Q: What does r²SCAN+rVV10 give for Y5Sb4Se (I4/mmm)?
A: The mean Bader effective charge QB of Y is 1.74 e, the mean Bader effective charge QB of Sb is -1.78 e and the mean Bader effective charge QB of Se is -1.55 e.

Q: What does r²SCAN give for LiAmO2 (Pnma)?
A: The mean Bader effective charge QB of Li is 0.88 e, the mean Bader effective charge QB of Am is 1.99 e and the mean Bader effective charge QB of O is -1.44 e.

Q: What does r²SCAN give for Sc₂NTe (#166)?
A: The mean Bader effective charge QB of Sc is 1.63 e, the mean Bader effective charge QB of N is -2.04 e and the mean Bader effective charge QB of Te is -1.22 e.

Q: What does r²SCAN give for V₃CP (#62)?
A: The mean Bader effective charge QB of V is 1.12 e, the mean Bader effective charge QB of C is -1.74 e and the mean Bader effective charge QB of P is -1.63 e.

Q: What does r²SCAN+rVV10 give for AgMgTe₂ (#38)?
A: The mean Bader effective charge QB of Ag is 0.12 e, the mean Bader effective charge QB of Mg is 1.62 e and the mean Bader effective charge QB of Te is -0.87 e.

Q: What does r²SCAN give for Zr4ON3F5 (P21/c)?
A: The mean Bader effective charge QB of Zr is 2.58 e, the mean Bader effective charge QB of O is -1.35 e, the mean Bader effective charge QB of N is -1.65 e and the mean Bader effective charge QB of F is -0.80 e.

Task: estimate the r²SCAN+rVV10 result for C₈H₁₃NO₃S (#4).
Answer: mean Bader effective charge QB of C 0.49 e, mean Bader effective charge QB of H 0.08 e, mean Bader effective charge QB of O -1.21 e, mean Bader effective charge QB of N -1.30 e and mean Bader effective charge QB of S 0.03 e

Task: estimate the r²SCAN result for rutile-type IrO₂.
Answer: mean Bader effective charge QB of Ir 1.85 e and mean Bader effective charge QB of O -0.93 e

Q: What does r²SCAN give for Ca₂Pd₂Cu (#43)?
A: The mean Bader effective charge QB of Ca is 1.35 e, the mean Bader effective charge QB of Pd is -1.13 e and the mean Bader effective charge QB of Cu is -0.43 e.

Task: estimate the r²SCAN result for Ag₃(PF₆)Br₂ (#12).
Answer: mean Bader effective charge QB of Ag 0.61 e, mean Bader effective charge QB of P 3.99 e, mean Bader effective charge QB of Br -0.42 e and mean Bader effective charge QB of F -0.83 e

Task: estimate the r²SCAN+U+rVV10 result for GeVI₄ (#12).
Answer: mean Bader effective charge QB of Ge 0.75 e, mean Bader effective charge QB of V 1.22 e and mean Bader effective charge QB of I -0.49 e

Q: What does r²SCAN give for La₂Mg₄NiAg (#38)?
A: The mean Bader effective charge QB of La is 1.07 e, the mean Bader effective charge QB of Mg is 0.90 e, the mean Bader effective charge QB of Ni is -3.02 e and the mean Bader effective charge QB of Ag is -2.71 e.

Q: What does r²SCAN give for Sc2IrGa (P4/mmm)?
A: The mean Bader effective charge QB of Sc is 1.55 e, the mean Bader effective charge QB of Ir is -1.93 e and the mean Bader effective charge QB of Ga is -1.17 e.

Task: estimate the r²SCAN result for BaPtAl2 (R-3m).
Answer: mean Bader effective charge QB of Ba 1.15 e, mean Bader effective charge QB of Pt -3.84 e and mean Bader effective charge QB of Al 1.34 e

Q: What does r²SCAN give for Y2Ir3Zn (R-3m)?
A: The mean Bader effective charge QB of Y is 1.67 e, the mean Bader effective charge QB of Ir is -1.19 e and the mean Bader effective charge QB of Zn is 0.23 e.

Q: What does r²SCAN give for Y₃Pt₂Ga₄ (#12)?
A: The mean Bader effective charge QB of Y is 1.73 e, the mean Bader effective charge QB of Pt is -1.75 e and the mean Bader effective charge QB of Ga is -0.43 e.